Relaxed structures from a DFT study of Cl substituting for Al at the coincidence interface of IrAl(110) with O-terminated α-quartz SiO2(0001)

They can include metastable forms and reference structures, such as a clean host or a free molecule. Learned potentials proposed many of the starting structures, and made any amorphous part.

A periodic cell (Al62ClIr63O72Si30), relaxed in r2SCAN with the first 38 atoms held:
228
Lattice="0 8.4671 0 -14.9678 0 0 -0.5509 -0.9643 24.3807" pbc="T T T"
Al -13.237 5.798 0.03
Ir -11.654 3.869 0.143
Al -4.306 5.952 0.079
Ir -8.662 8.091 0.149
Ir -5.742 3.913 0.219
Ir -14.893 3.962 0.206
Ir -8.649 4.043 0.19
Ir -2.746 4.045 0.237
Ir -14.695 8.234 0.212
Ir -11.917 8.236 0.198
Ir -2.844 8.154 0.217
Ir -5.69 8.269 0.213
Si -12.215 1.579 21.498
Si -9.733 5.807 21.552
Si -14.733 5.739 21.717
Si -7.29 1.727 21.75
Si -2.18 1.705 21.793
Si -4.706 5.992 21.775
O -13.592 0.952 21.983
O -0.994 4.904 22.312
O -10.976 5.304 22.412
O -5.91 1.82 22.624
O -8.476 5.984 22.592
O -3.346 6.146 22.655
O -8.473 1.477 22.832
O -11.264 1.665 22.831
O -3.3 1.253 22.92
O -0.937 1.65 22.893
O -5.817 5.534 22.92
O -13.713 5.913 22.992
Al -14.182 0.908 23.604
Al -2.096 5.154 23.636
Al -4.886 0.878 23.799
Al -7.585 5.045 23.811
Al -10.874 5.057 24.145
Al -10.785 0.637 24.218
Al -1.925 0.715 24.338
Al -7.863 0.76 24.372
Al -13.236 3.756 2.095
Al -10.242 3.781 2.143
Al -10.268 8.006 2.076
Al -1.269 8.013 2.145
Ir -14.767 1.707 2.201
Ir -11.743 1.664 2.188
Ir -8.78 1.655 2.156
Ir -5.785 1.681 2.215
Ir -2.786 1.673 2.187
Al -7.269 3.792 2.177
Al -4.274 3.773 2.196
Al -1.296 3.807 2.228
Ir -14.744 5.9 2.188
Ir -11.765 5.891 2.16
Ir -8.784 5.906 2.184
Ir -5.787 5.907 2.196
Ir -2.771 5.93 2.236
Al -13.275 8.034 2.214
Al -7.265 8 2.168
Al -4.281 8.035 2.222
Al -10.287 1.666 4.243
Al -1.289 1.681 4.249
Al -13.27 5.901 4.243
Al -10.263 5.897 4.239
Al -7.292 5.904 4.25
Al -13.251 1.679 4.255
Al -7.283 1.667 4.257
Al -4.281 1.676 4.265
Ir -14.744 3.784 4.312
Ir -11.767 3.784 4.291
Ir -8.776 3.76 4.293
Ir -5.79 3.787 4.307
Ir -2.789 3.795 4.306
Al -4.288 5.913 4.261
Al -1.268 5.917 4.275
Ir -14.763 8.035 4.303
Ir -11.763 8 4.281
Ir -8.785 8.02 4.278
Ir -5.786 8.014 4.303
Ir -2.775 8.025 4.312
Ir -8.77 5.878 6.346
Ir -11.767 1.647 6.38
Ir -8.794 1.647 6.373
Ir -14.762 1.668 6.387
Ir -5.778 1.656 6.366
Ir -2.783 1.675 6.362
Al -10.278 3.769 6.438
Al -4.304 3.787 6.409
Al -1.271 3.792 6.416
Ir -14.759 5.912 6.384
Ir -11.769 5.891 6.355
Ir -5.79 5.899 6.372
Ir -2.782 5.9 6.365
Al -13.269 8.013 6.431
Al -10.281 8.008 6.397
Al -7.285 8.007 6.411
Al -4.269 8.018 6.423
Al -1.297 8.027 6.449
Al -13.259 3.789 6.457
Al -7.284 3.776 6.453
Al -7.272 1.67 8.446
Ir -2.803 3.803 8.423
Al -10.244 5.85 8.433
Ir -8.783 7.983 8.433
Al -13.265 1.687 8.489
Al -4.258 1.661 8.513
Al -1.313 1.675 8.524
Ir -14.808 3.828 8.502
Ir -11.765 3.778 8.495
Ir -8.766 3.77 8.498
Ir -5.739 3.789 8.485
Al -13.299 5.873 8.548
Al -7.287 5.87 8.542
Al -4.27 5.924 8.488
Al -1.309 5.935 8.538
Ir -14.752 8.023 8.51
Ir -11.775 7.966 8.48
Ir -5.794 8.005 8.462
Ir -2.797 8.037 8.479
Al -10.309 1.67 8.561
Ir -8.768 1.618 10.478
Ir -5.769 1.642 10.469
Ir -14.772 1.741 10.491
Ir -11.674 5.939 10.459
Ir -5.764 5.865 10.538
Al -7.307 -0.402 10.609
Ir -2.828 1.481 10.627
Ir -11.821 1.817 10.585
Ir -14.813 5.947 10.628
Ir -8.833 6.061 10.56
Ir -2.813 6.123 10.58
Ir -13.215 -0.335 10.775
Ir -4.106 3.807 10.892
Ir -1.463 3.789 10.88
Al -10.425 -0.378 11.097
Al -7.264 3.607 11.075
Al -13.368 3.799 11.128
Al -4.505 7.919 11.313
Al -1.034 -0.347 11.369
Cl -10.277 4.923 12.11
Al -10.006 1.816 12.54
Al -7.093 5.857 12.535
Al -13.068 6.165 12.547
Al -4.564 1.815 12.589
Al -2.055 5.21 12.819
Al -1.041 2.254 12.87
O -13.144 4.344 12.95
O -10.436 0.071 12.954
O -7.506 4.16 12.965
O -4.827 0.016 13.091
O -1.08 0.334 13.132
O -2.2 3.704 13.828
O -12.27 6.834 13.914
O -6.803 6.843 13.881
O -14.707 2.506 13.991
O -9.405 2.549 13.962
O -2.034 6.526 13.961
O -4.482 2.477 14.161
Si -11.188 -0.53 14.315
Si -8.355 3.693 14.33
Si -5.787 -0.488 14.356
Si -13.719 3.687 14.374
Si -1.367 7.883 14.492
Si -3.477 3.498 14.85
O -6.648 0.753 14.907
O -9.107 4.991 14.912
O -11.921 0.721 15.007
O -14.496 4.942 15.039
O -4.237 4.888 15.156
O -10.032 7.389 15.312
O -2.254 0.445 15.376
O -12.558 3.195 15.401
O -7.286 3.221 15.444
O -15.062 7.459 15.428
O -4.849 7.423 15.543
Si -6.887 1.805 16.106
Si -9.482 6.063 16.056
Si -12.057 1.84 16.154
O -2.821 2.922 16.203
Si -14.573 6.091 16.169
Si -4.484 6.036 16.27
Si -2.217 1.483 16.616
O -10.625 2.062 16.867
O -13.136 6.319 16.854
O -8.158 6.37 16.936
O -5.54 2.001 16.975
O -10.63 5.488 17.038
O -8.085 1.287 17.056
O -0.723 1.712 17.133
O -3.137 6.281 17.1
O -13.108 1.34 17.284
O -5.656 5.604 17.291
O -0.637 5.592 17.32
O -3.191 0.942 17.78
Si -9.482 1.466 17.843
Si -11.997 5.751 17.854
Si -7.098 5.762 17.99
Si -14.464 1.472 18.144
Si -2.014 5.793 18.134
Si -4.649 1.486 18.214
O -9.887 0.023 18.448
O -12.436 4.347 18.522
O -7.54 4.305 18.53
O -5.385 0.238 18.888
O -2.49 4.439 18.888
O -14.778 0.134 19.002
O -11.801 6.835 19.031
O -9.301 2.475 19.091
O -14.367 2.714 19.17
O -4.469 2.696 19.268
O -7.015 6.726 19.294
O -1.846 6.934 19.252
Si -10.798 -0.54 19.666
Si -8.431 3.666 19.719
Si -13.299 3.776 19.765
Si -6.227 -0.535 20.001
Si -0.895 -0.491 20.023
Si -3.505 3.784 19.954
O -11.598 0.688 20.307
O -9.394 4.771 20.357
O -14.094 4.997 20.445
O -1.883 0.638 20.645
O -4.477 4.886 20.634
O -7.241 0.47 20.733
O -9.934 7.246 20.839
O -12.375 3.066 20.873
O -7.477 3.088 20.902
O -2.629 3.076 21.121
O -5.179 7.373 21.114
O -15.148 7.221 21.242

A periodic cell (Al62ClIr63O72Si30), relaxed in r2SCAN with the first 38 atoms held:
228
Lattice="0 8.4671 0 -14.9678 0 0 -0.5509 -0.9643 24.3807" pbc="T T T"
Al -13.237 5.798 0.03
Ir -11.654 3.869 0.143
Al -4.306 5.952 0.079
Ir -8.662 8.091 0.149
Ir -5.742 3.913 0.219
Ir -14.893 3.962 0.206
Ir -8.649 4.043 0.19
Ir -2.746 4.045 0.237
Ir -14.695 8.234 0.212
Ir -11.917 8.236 0.198
Ir -2.844 8.154 0.217
Ir -5.69 8.269 0.213
Si -12.215 1.579 21.498
Si -9.733 5.807 21.552
Si -14.733 5.739 21.717
Si -7.29 1.727 21.75
Si -2.18 1.705 21.793
Si -4.706 5.992 21.775
O -13.592 0.952 21.983
O -0.994 4.904 22.312
O -10.976 5.304 22.412
O -5.91 1.82 22.624
O -8.476 5.984 22.592
O -3.346 6.146 22.655
O -8.473 1.477 22.832
O -11.264 1.665 22.831
O -3.3 1.253 22.92
O -0.937 1.65 22.893
O -5.817 5.534 22.92
O -13.713 5.913 22.992
Al -14.182 0.908 23.604
Al -2.096 5.154 23.636
Al -4.886 0.878 23.799
Al -7.585 5.045 23.811
Al -10.874 5.057 24.145
Al -10.785 0.637 24.218
Al -1.925 0.715 24.338
Al -7.863 0.76 24.372
Al -13.241 3.759 2.087
Al -10.24 3.785 2.136
Al -10.266 8.009 2.08
Al -1.276 8.015 2.148
Ir -14.775 1.708 2.199
Ir -11.745 1.667 2.179
Ir -8.779 1.656 2.155
Ir -5.784 1.68 2.217
Ir -2.792 1.673 2.189
Al -7.265 3.795 2.174
Al -4.275 3.774 2.195
Al -1.305 3.809 2.225
Ir -14.75 5.903 2.183
Ir -11.763 5.898 2.156
Ir -8.782 5.91 2.186
Ir -5.787 5.909 2.201
Ir -2.778 5.933 2.239
Al -13.277 8.037 2.215
Al -7.264 8.002 2.176
Al -4.285 8.035 2.229
Al -13.257 1.682 4.243
Al -10.289 1.668 4.231
Al -13.276 5.912 4.231
Al -10.259 5.911 4.241
Al -7.279 1.664 4.255
Al -4.283 1.672 4.275
Al -1.302 1.679 4.252
Ir -14.756 3.789 4.299
Ir -11.771 3.797 4.267
Ir -8.774 3.766 4.279
Ir -5.787 3.788 4.306
Ir -2.796 3.795 4.31
Al -7.292 5.912 4.258
Al -4.293 5.917 4.271
Al -1.279 5.923 4.271
Ir -14.771 8.039 4.3
Ir -11.762 8.009 4.281
Ir -8.785 8.024 4.292
Ir -5.79 8.012 4.323
Ir -2.786 8.025 4.326
Ir -11.771 1.666 6.348
Ir -11.781 5.909 6.345
Ir -14.77 1.667 6.376
Ir -8.792 1.664 6.355
Ir -5.785 1.654 6.373
Ir -2.794 1.669 6.377
Al -13.285 3.793 6.405
Al -10.283 3.785 6.389
Al -7.262 3.781 6.425
Al -4.305 3.781 6.419
Al -1.279 3.789 6.413
Ir -14.77 5.919 6.372
Ir -8.764 5.882 6.364
Ir -5.794 5.894 6.396
Ir -2.788 5.902 6.374
Al -13.272 8.027 6.423
Al -10.269 8.02 6.434
Al -7.291 8.011 6.458
Al -4.294 8.021 6.472
Al -1.305 8.03 6.46
Al -7.294 1.632 8.445
Ir -11.773 3.792 8.418
Ir -8.784 3.774 8.436
Ir -2.8 3.791 8.427
Al -10.275 5.912 8.413
Al -13.27 1.708 8.475
Al -10.308 1.659 8.518
Al -1.301 1.675 8.529
Ir -5.757 3.746 8.49
Ir -14.798 3.813 8.481
Al -13.312 5.894 8.501
Al -4.27 5.918 8.482
Al -1.305 5.93 8.536
Ir -14.741 8.031 8.514
Ir -11.801 8.038 8.488
Ir -8.802 8.021 8.496
Ir -5.803 8.014 8.53
Ir -2.79 8.041 8.505
Al -4.288 1.647 8.562
Al -7.27 5.906 8.595
Ir -11.766 5.838 10.422
Ir -14.736 1.727 10.504
Ir -8.769 1.826 10.488
Ir -5.882 1.77 10.528
Ir -5.692 5.829 10.54
Ir -8.872 5.94 10.511
Ir -2.818 1.463 10.641
Ir -11.79 1.757 10.575
Al -10.281 3.851 10.589
Ir -14.791 5.879 10.567
Ir -2.789 6.117 10.58
Ir -13.29 -0.423 10.883
Ir -4.079 3.825 10.881
Ir -1.433 3.779 10.879
Al -7.272 3.839 11.068
Al -10.509 7.925 11.109
Al -13.3 3.764 11.183
Al -4.543 7.921 11.232
Al -1.021 -0.381 11.361
Cl -7.448 0.702 12.069
Al -7.246 6.069 12.446
Al -10.299 1.758 12.568
Al -4.45 1.806 12.582
Al -12.859 6.099 12.576
Al -2.096 5.184 12.816
Al -1.047 2.233 12.873
O -7.587 4.295 12.906
O -10.357 -0.01 12.971
O -4.804 0.016 13.04
O -13.145 4.32 12.996
O -1.068 0.308 13.123
O -9.562 2.692 13.796
O -2.203 3.68 13.823
O -6.738 6.812 13.886
O -14.725 2.485 14.01
O -2.009 6.498 13.957
O -12.127 6.732 13.997
O -4.466 2.445 14.166
Si -8.441 3.752 14.23
Si -5.729 -0.506 14.338
Si -11.111 -0.561 14.354
Si -13.744 3.665 14.409
Si -1.348 7.859 14.485
O -11.881 0.729 14.943
Si -3.469 3.473 14.858
O -9.165 5.045 14.868
O -6.584 0.704 14.959
O -14.513 4.913 15.085
O -4.23 4.857 15.161
O -7.39 3.166 15.312
O -2.234 0.427 15.364
O -12.575 3.169 15.422
O -15.044 7.442 15.428
O -9.971 7.456 15.408
O -4.761 7.406 15.5
Si -12.064 1.805 16.139
Si -6.91 1.819 16.066
Si -9.456 6.073 16.076
O -2.798 2.906 16.206
Si -14.553 6.086 16.188
Si -4.442 6.026 16.257
Si -2.23 1.451 16.613
O -13.101 6.317 16.843
O -10.643 2.03 16.866
O -8.109 6.333 16.923
O -8.098 1.299 17.029
O -5.59 2.097 16.969
O -10.596 5.493 17.062
O -3.083 6.255 17.073
O -13.127 1.271 17.242
O -0.751 1.66 17.176
O -5.606 5.626 17.302
O -0.588 5.608 17.372
O -3.262 0.919 17.73
Si -9.479 1.465 17.838
Si -11.975 5.756 17.861
Si -7.054 5.754 17.994
Si -14.455 1.441 18.142
Si -1.988 5.797 18.146
Si -4.692 1.523 18.183
O -9.858 0.025 18.467
O -7.5 4.299 18.536
O -12.415 4.357 18.534
O -5.446 0.29 18.87
O -2.466 4.451 18.909
O -14.745 0.118 19.029
O -11.793 6.849 19.03
O -9.3 2.496 19.068
O -14.332 2.705 19.137
O -4.453 2.713 19.246
O -1.854 6.958 19.25
O -7.001 6.723 19.295
Si -10.788 -0.533 19.672
Si -8.419 3.672 19.711
Si -13.291 3.778 19.762
Si -6.227 -0.526 19.998
Si -0.89 -0.489 20.029
Si -3.498 3.79 19.955
O -11.592 0.699 20.302
O -9.379 4.781 20.35
O -14.102 4.991 20.441
O -1.874 0.651 20.637
O -4.478 4.883 20.636
O -7.249 0.455 20.753
O -12.379 3.069 20.881
O -7.476 3.081 20.896
O -9.938 7.251 20.851
O -2.635 3.076 21.127
O -5.162 7.375 21.095
O -15.157 7.22 21.253

A periodic cell (Al62ClIr63O72Si30), relaxed in r2SCAN with the first 38 atoms held:
228
Lattice="0 8.4671 0 -14.9678 0 0 -0.5509 -0.9643 24.3807" pbc="T T T"
Al -13.237 5.798 0.03
Ir -11.654 3.869 0.143
Al -4.306 5.952 0.079
Ir -8.662 8.091 0.149
Ir -5.742 3.913 0.219
Ir -14.893 3.962 0.206
Ir -8.649 4.043 0.19
Ir -2.746 4.045 0.237
Ir -14.695 8.234 0.212
Ir -11.917 8.236 0.198
Ir -2.844 8.154 0.217
Ir -5.69 8.269 0.213
Si -12.215 1.579 21.498
Si -9.733 5.807 21.552
Si -14.733 5.739 21.717
Si -7.29 1.727 21.75
Si -2.18 1.705 21.793
Si -4.706 5.992 21.775
O -13.592 0.952 21.983
O -0.994 4.904 22.312
O -10.976 5.304 22.412
O -5.91 1.82 22.624
O -8.476 5.984 22.592
O -3.346 6.146 22.655
O -8.473 1.477 22.832
O -11.264 1.665 22.831
O -3.3 1.253 22.92
O -0.937 1.65 22.893
O -5.817 5.534 22.92
O -13.713 5.913 22.992
Al -14.182 0.908 23.604
Al -2.096 5.154 23.636
Al -4.886 0.878 23.799
Al -7.585 5.045 23.811
Al -10.874 5.057 24.145
Al -10.785 0.637 24.218
Al -1.925 0.715 24.338
Al -7.863 0.76 24.372
Al -13.23 3.758 2.09
Al -10.23 3.783 2.136
Al -10.258 8.008 2.079
Al -1.265 8.014 2.148
Ir -14.761 1.708 2.199
Ir -11.73 1.666 2.185
Ir -8.766 1.655 2.16
Ir -5.773 1.68 2.221
Ir -2.78 1.672 2.194
Al -7.256 3.793 2.178
Al -4.266 3.773 2.198
Al -1.295 3.808 2.228
Ir -14.738 5.901 2.187
Ir -11.751 5.896 2.156
Ir -8.769 5.908 2.19
Ir -5.775 5.906 2.207
Ir -2.766 5.932 2.24
Al -13.267 8.036 2.215
Al -7.254 8.001 2.175
Al -4.275 8.036 2.228
Al -13.235 1.679 4.245
Al -10.265 1.665 4.241
Al -13.248 5.906 4.235
Al -10.244 5.905 4.241
Al -7.262 1.666 4.264
Al -4.267 1.675 4.281
Al -1.279 1.679 4.254
Ir -14.734 3.786 4.301
Ir -11.746 3.791 4.274
Ir -8.755 3.764 4.29
Ir -5.766 3.786 4.318
Ir -2.778 3.794 4.317
Al -7.274 5.908 4.261
Al -4.27 5.914 4.273
Al -1.261 5.92 4.275
Ir -14.75 8.035 4.3
Ir -11.741 8.003 4.284
Ir -8.765 8.023 4.293
Ir -5.769 8.015 4.324
Ir -2.766 8.026 4.328
Ir -14.738 1.661 6.376
Ir -11.739 1.658 6.356
Ir -8.76 1.659 6.379
Ir -5.759 1.659 6.394
Ir -2.769 1.677 6.383
Al -13.246 3.784 6.406
Al -10.244 3.774 6.412
Al -7.24 3.777 6.44
Al -4.275 3.786 6.449
Al -1.254 3.786 6.42
Ir -14.732 5.914 6.365
Ir -11.742 5.895 6.359
Ir -8.744 5.877 6.367
Ir -5.766 5.896 6.389
Ir -2.763 5.897 6.386
Al -13.236 8.018 6.426
Al -10.249 8.01 6.426
Al -7.262 8.01 6.445
Al -4.261 8.02 6.469
Al -1.276 8.029 6.455
Ir -11.725 3.779 8.431
Al -10.27 1.645 8.544
Al -7.254 1.649 8.486
Al -13.219 1.697 8.482
Al -4.267 1.667 8.546
Al -1.262 1.678 8.512
Ir -14.752 3.805 8.467
Ir -8.731 3.752 8.493
Ir -5.749 3.791 8.513
Ir -2.778 3.81 8.489
Al -13.267 5.883 8.508
Al -10.216 5.899 8.477
Al -4.251 5.919 8.518
Al -1.236 5.93 8.498
Ir -14.704 8.025 8.508
Ir -11.755 8.013 8.49
Ir -8.765 8.003 8.463
Ir -5.778 8.002 8.509
Ir -2.759 8.042 8.503
Al -7.264 5.895 8.553
Ir -11.739 5.8 10.45
Ir -8.742 1.572 10.534
Ir -14.692 1.696 10.488
Ir -5.813 1.657 10.529
Ir -8.783 5.98 10.507
Ir -5.71 5.972 10.508
Ir -2.671 6.08 10.511
Ir -2.782 1.533 10.575
Ir -11.754 1.729 10.582
Al -10.246 3.782 10.607
Ir -14.74 5.881 10.58
Ir -1.336 3.773 10.895
Ir -13.246 8.023 10.864
Ir -4.045 3.812 10.951
Al -7.331 3.695 11.131
Al -10.475 7.903 11.147
Al -13.282 3.73 11.212
Al -4.318 7.985 11.174
Al -1.031 -0.373 11.335
Al -7.329 7.96 11.39
Al -10.064 1.646 12.608
Al -4.402 1.796 12.582
Cl -5.173 5.026 12.644
Al -12.846 6.048 12.598
O -7.917 4.11 12.738
Al -1.975 5.174 12.804
Al -1.007 2.244 12.884
O -10.428 -0.072 13.006
O -4.647 0.021 13.001
O -13.11 4.266 13.017
O -1.11 0.328 13.103
O -7.042 7.522 13.083
O -2.126 3.684 13.822
O -2.016 6.492 13.923
O -14.687 2.436 14.029
O -9.639 2.561 13.979
O -12.194 6.702 14.042
Si -5.885 -0.426 14.058
O -4.324 2.39 14.179
Si -8.527 3.72 14.184
Si -13.723 3.63 14.433
Si -11.18 7.88 14.397
Si -1.356 7.851 14.454
O -6.52 0.803 14.878
Si -3.351 3.421 14.894
O -9.236 5.014 14.851
O -11.953 0.689 15
O -14.518 4.887 15.065
O -7.379 3.23 15.249
O -5.198 7.081 15.167
O -4.137 4.744 15.304
O -15.012 7.44 15.332
O -2.267 0.335 15.392
O -10.026 7.437 15.434
O -12.584 3.158 15.481
Si -6.901 1.881 16.006
Si -9.525 6.03 16.058
Si -14.616 6.081 16.144
Si -12.06 1.788 16.177
O -2.637 2.849 16.207
Si -4.581 6.002 16.19
Si -2.207 1.364 16.637
O -10.629 2.018 16.873
O -5.592 2.134 16.942
O -13.22 6.293 16.91
O -8.188 6.297 16.924
O -8.083 1.322 16.968
O -10.685 5.462 17.028
O -3.284 6.466 17.045
O -0.727 1.49 17.21
O -0.793 5.659 17.213
O -13.088 1.266 17.319
O -5.686 5.6 17.288
O -3.297 0.915 17.73
Si -9.449 1.452 17.817
Si -12.03 5.75 17.865
Si -7.12 5.746 17.991
Si -2.149 5.901 18.052
Si -14.431 1.399 18.192
Si -4.726 1.533 18.166
O -9.831 0.015 18.459
O -12.436 4.346 18.549
O -7.529 4.29 18.547
O -5.496 0.296 18.835
O -2.614 4.544 18.821
O -11.795 6.859 19.012
O -14.688 0.097 19.115
O -9.278 2.459 19.071
O -14.371 2.703 19.147
O -1.872 7.006 19.189
O -4.48 2.701 19.252
O -7.042 6.727 19.283
Si -10.781 -0.531 19.656
Si -8.434 3.655 19.721
Si -13.316 3.768 19.767
Si -3.521 3.796 19.929
Si -6.246 -0.532 19.979
Si -0.904 -0.497 20.033
O -11.578 0.701 20.305
O -9.398 4.758 20.363
O -14.111 4.997 20.438
O -1.887 0.637 20.648
O -4.496 4.852 20.671
O -7.247 0.45 20.762
O -9.938 7.242 20.839
O -12.4 3.067 20.887
O -7.479 3.084 20.907
O -2.605 3.068 21.065
O -5.165 7.359 21.061
O -15.208 7.203 21.27

A periodic cell (Al63Ir63O72Si30), relaxed in r2SCAN with the first 38 atoms held:
228
Lattice="0 8.4671 0 -14.9678 0 0 -0.5509 -0.9643 24.3807" pbc="T T T"
Al -13.237 5.798 0.03
Ir -11.654 3.869 0.143
Al -4.306 5.952 0.079
Ir -8.662 8.091 0.149
Ir -5.742 3.913 0.219
Ir -14.893 3.962 0.206
Ir -8.649 4.043 0.19
Ir -2.746 4.045 0.237
Ir -14.695 8.234 0.212
Ir -11.917 8.236 0.198
Ir -2.844 8.154 0.217
Ir -5.69 8.269 0.213
Si -12.215 1.579 21.498
Si -9.733 5.807 21.552
Si -14.733 5.739 21.717
Si -7.29 1.727 21.75
Si -2.18 1.705 21.793
Si -4.706 5.992 21.775
O -13.592 0.952 21.983
O -0.994 4.904 22.312
O -10.976 5.304 22.412
O -5.91 1.82 22.624
O -8.476 5.984 22.592
O -3.346 6.146 22.655
O -8.473 1.477 22.832
O -11.264 1.665 22.831
O -3.3 1.253 22.92
O -0.937 1.65 22.893
O -5.817 5.534 22.92
O -13.713 5.913 22.992
Al -14.182 0.908 23.604
Al -2.096 5.154 23.636
Al -4.886 0.878 23.799
Al -7.585 5.045 23.811
Al -10.874 5.057 24.145
Al -10.785 0.637 24.218
Al -1.925 0.715 24.338
Al -7.863 0.76 24.372
Al -13.228 3.766 2.094
Al -10.226 3.793 2.138
Al -10.254 8.015 2.08
Ir -14.755 1.715 2.201
Ir -11.725 1.673 2.185
Ir -8.759 1.663 2.158
Ir -5.765 1.688 2.22
Ir -2.772 1.681 2.194
Al -7.25 3.804 2.178
Al -4.258 3.782 2.2
Al -1.288 3.818 2.232
Ir -14.732 5.909 2.19
Ir -11.747 5.902 2.16
Ir -8.762 5.916 2.19
Ir -5.766 5.916 2.208
Ir -2.759 5.939 2.243
Al -13.261 8.044 2.218
Al -7.248 8.009 2.175
Al -4.267 8.044 2.23
Al -1.261 8.021 2.152
Al -13.225 1.692 4.249
Al -10.254 1.679 4.237
Al -13.245 5.919 4.243
Al -10.232 5.92 4.246
Al -7.249 1.68 4.263
Al -4.254 1.687 4.279
Al -1.269 1.692 4.257
Ir -14.725 3.799 4.309
Ir -11.739 3.805 4.278
Ir -8.744 3.781 4.287
Ir -5.753 3.803 4.318
Ir -2.767 3.807 4.322
Al -7.261 5.923 4.263
Al -4.259 5.928 4.281
Al -1.253 5.932 4.285
Ir -14.74 8.047 4.305
Ir -11.731 8.017 4.286
Ir -8.753 8.038 4.292
Ir -5.758 8.029 4.325
Ir -2.756 8.038 4.33
Ir -14.722 1.678 6.376
Ir -11.718 1.675 6.36
Ir -8.745 1.683 6.37
Ir -5.738 1.677 6.389
Ir -2.756 1.685 6.383
Al -13.238 3.806 6.424
Al -10.235 3.797 6.405
Al -7.218 3.799 6.432
Al -1.249 3.807 6.437
Ir -14.726 5.931 6.381
Ir -11.731 5.917 6.365
Ir -8.724 5.903 6.369
Ir -5.751 5.92 6.406
Ir -2.756 5.922 6.397
Al -13.226 8.034 6.43
Al -10.228 8.032 6.428
Al -7.245 8.033 6.45
Al -4.253 3.805 6.453
Al -4.249 8.037 6.48
Al -1.264 8.04 6.464
Ir -11.697 3.804 8.443
Al -13.179 1.719 8.468
Al -7.224 1.681 8.467
Al -1.248 1.692 8.494
Ir -14.743 3.82 8.485
Ir -8.713 3.783 8.46
Ir -5.729 3.799 8.511
Ir -2.75 3.806 8.481
Al -13.258 5.897 8.531
Al -10.191 5.927 8.453
Al -4.244 5.929 8.544
Al -1.251 5.937 8.541
Ir -14.69 8.042 8.513
Ir -11.733 8.034 8.497
Ir -8.74 8.049 8.474
Ir -5.762 8.046 8.537
Ir -2.751 8.056 8.518
Al -10.233 1.674 8.563
Al -4.238 1.69 8.565
Al -7.225 5.926 8.578
Ir -14.665 1.732 10.463
Ir -8.643 1.652 10.543
Ir -5.791 1.705 10.538
Ir -11.686 5.833 10.453
Ir -8.79 5.967 10.501
Ir -2.723 1.567 10.59
Ir -11.719 1.767 10.59
Al -10.183 3.805 10.626
Ir -14.737 5.893 10.602
Ir -5.69 5.954 10.56
Ir -2.717 6.115 10.576
Ir -13.189 -0.414 10.85
Ir -1.364 3.815 10.98
Al -7.277 3.856 11.021
Ir -4.107 3.888 11.086
Al -10.428 7.97 11.125
Al -4.331 8.026 11.117
Al -13.264 3.763 11.191
Al -0.987 -0.393 11.273
Al -7.297 7.931 11.36
Al -4.215 1.816 12.528
Al -9.917 1.716 12.589
Al -12.877 6.101 12.568
Al -0.674 2.041 12.691
Al -2.041 5.276 12.857
O -10.367 0.026 13.021
O -13.099 4.307 13.014
O -4.615 0.162 13.095
O -0.94 0.252 13.087
O -7.168 4.112 13.127
Al -5.392 4.263 13.114
O -6.969 7.538 13.085
O -9.375 2.723 13.866
O -4.584 2.752 14.017
O -2.148 6.631 13.97
O -12.2 6.79 13.994
Si -5.905 -0.254 14.061
O -14.728 2.511 14.076
O -2.227 3.993 14.054
Si -8.305 3.82 14.323
Si -11.183 -0.507 14.365
Si -13.744 3.71 14.424
Si -1.386 -0.532 14.471
O -6.627 0.984 14.811
O -9.088 5.151 14.794
Si -3.496 3.62 14.896
O -11.959 0.772 14.966
O -4.575 4.906 14.977
O -14.526 4.993 15.027
O -2.267 0.594 15.272
O -5.268 7.335 15.284
O -10.059 7.493 15.435
O -12.609 3.233 15.485
O -15.139 7.503 15.474
O -7.399 3.339 15.586
Si -9.542 6.089 16.038
Si -6.956 1.874 16.115
Si -4.715 6.109 16.138
Si -12.124 1.84 16.165
Si -14.66 6.113 16.177
O -3.04 2.951 16.261
Si -2.291 1.537 16.589
O -10.697 2.027 16.897
O -10.729 5.447 16.931
O -13.251 6.318 16.923
O -3.289 6.263 16.875
O -8.149 1.248 16.998
O -5.618 2.029 17.006
O -8.256 6.34 16.984
O -0.827 1.836 17.147
O -13.212 1.306 17.244
O -5.749 5.643 17.265
O -0.799 5.6 17.253
O -3.27 0.899 17.699
Si -9.52 1.442 17.837
Si -12.047 5.727 17.831
Si -7.175 5.753 18.016
Si -2.196 5.833 18.017
Si -14.55 1.485 18.123
Si -4.703 1.463 18.207
O -9.892 0.003 18.458
O -12.463 4.319 18.505
O -7.547 4.28 18.543
O -5.434 0.19 18.838
O -2.665 4.489 18.795
O -14.917 0.126 18.921
O -11.784 6.798 19.007
O -9.308 2.458 19.074
O -2.022 6.984 19.133
O -14.382 2.687 19.186
O -4.485 2.632 19.296
O -7.063 6.706 19.321
Si -10.813 -0.561 19.665
Si -8.452 3.647 19.725
Si -13.306 3.756 19.764
Si -3.543 3.767 19.944
Si -6.249 -0.554 19.998
Si -1.009 -0.522 19.957
O -11.621 0.663 20.305
O -9.407 4.764 20.352
O -14.082 4.973 20.461
O -7.238 0.472 20.729
O -1.941 0.608 20.654
O -4.507 4.848 20.662
O -9.938 7.242 20.837
O -12.356 3.055 20.854
O -7.489 3.082 20.901
O -2.592 3.07 21.061
O -15.213 7.167 21.133
O -5.173 7.361 21.083
